Hf2LaKO6 (P4/mmm), fixed KLaTi2O6 cell / DFT (r2SCAN) / mean distance to the nearest neighbour: 2.102 Å / mean distance from the Hf site to its 6 nearest neighbours: 1.968 Å
Sn3In2Pd3 (R-3m) / optB88-vdW / density of states within about 0.2 eV of the Fermi level: 0.373 states/eV per atom
Zn3MgS2Se2 (Pmm2), fixed CdZn3S2Se2 cell / DFT-PBEsol / shear modulus (Hill average): 26.24 GPa / Young's modulus (Hill average): 68.75 GPa / Poisson's ratio (Hill average): 0.310 / longitudinal speed of sound in a polycrystal: 4.780 km/s / transverse speed of sound in a polycrystal: 2.509 km/s
Ga5RuU (P4/mmm), +2.4% [110]/[001] shear strain / hybrid DFT (HSE06) (remark: not the ground state) / theoretical band gap: 0.00 eV
HfAg2Rb2Te4 (C2/m), +2% equibiaxial strain in (001), other strain components zero / DFT (r2SCAN) / energy relative to the unstrained cell: 5.918 meV/atom / mean in-plane stress, positive in tension: 1.440 GPa
Ni2YbGe2 (I4/mmm) / r2SCAN+rVV10 / volume: 15.7 Å³ per atom
Mn2La2CGe2 (C2/m) / PET-OMat-S (machine-learned potential) / volume: 18.8 Å³ per atom
Co4Ir2MoNb (Amm2) / SevenNet-0 (machine-learned potential) / bulk modulus: 224 GPa